FeNi3B4 [Pm], +1.8% shear strain between [010] and [001] by DFT (PBE) => calculated band gap 0.00 eV
HfZrO₄ [No. 119], +3% shear strain between [110] and [001] by HSE06+D3(BJ)-ATM => calculated band gap 5.73 eV
Bi2Te2S, sheet, +3.6% uniaxial strain along a shortest lattice vector by DFT (PBE) (remark: without LO-TO splitting) => highest zone-center phonon frequency 212 cm⁻¹
CrFeZnGa [No. 99] by SevenNet-0 (machine-learned potential) => volume 12.9 Å³ per atom
YScGaN₃ [No. 12] by PET-MAD-S 1.6 (machine-learned potential) => formation energy -1.39 eV per atom
Zr3Mo3Bi2 [R32] by optB86b-vdW (remark: doubtful: it includes the strain energy of another functional's geometry) => formation energy 0.03 eV per atom
Co₅Ge₂Si₃ [No. 123], +0.5% biaxial strain in the (001) plane by DFT (PBE) => density of states within about 0.2 eV of the Fermi level 0.611 states/eV per atom, spin polarisation near the Fermi level -30.45 %, largest spin moment on one atom 0.671 μB, energy relative to the unstrained cell 0.423 meV/atom, mean in-plane stress, positive in tension 1.018 GPa
SnGeS₂ [No. 166] by DFT (PBE) (remark: without LO-TO splitting) => highest zone-center phonon frequency 226 cm⁻¹
HfTiV₂O₈ [No. 44], +1.6% biaxial strain in the (001) plane, other dimensions held by DFT (PBE) => net magnetic moment 0.17 μB per atom
MnCoPd3Ni3 [P-4m2] by SevenNet-l3i5 (machine-learned potential) => volume 12.9 Å³ per atom
Pt2ZnAg [P4/mmm] by DFT (PBEsol) => formation energy -0.23 eV per atom
BaCd₂P₂ [No. 164], +0.5% biaxial strain in the (11-20) plane by PET-OMAD-S+D3(BJ) (machine-learned potential) => volume 23.8 Å³ per atom
Nb₈As₃P₅ [No. 8], +2% biaxial strain in the (001) plane by DFT (r2SCAN) => longest distance from Nb to its first shell of neighbours 2.654 Å, strain normal to the (001) plane -1.577 %
AlB3P4 [P-43m], +1.5% uniaxial strain along [111] by DFT (PBEsol) (remark: doubtful) => static dielectric constant 10.5
Fe₂Co₂Ni [No. 107] by MACE-MPA-0 (machine-learned potential) => volume 11.6 Å³ per atom
NdSe [No. 225], on the lattice of NdTe by PBE+U (remark: without LO-TO splitting) => highest zone-center phonon frequency 106 cm⁻¹